Computed values

trigonal S3Se5Sn3Ti (space group P3m1), under uniaxial strain of +1.6% in the [1-100] direction, other dimensions fixed by r2SCAN+D3(BJ) → lowest zone-center optical phonon frequency (negative if imaginary) 15.09 cm⁻¹
Fr2AuCl5 (space group P4/mmm) by AM05 (remark: doubtful: it relaxed to a cell whose proportions differ from the given one's by over 8%) → volume 37.8 Å3/atom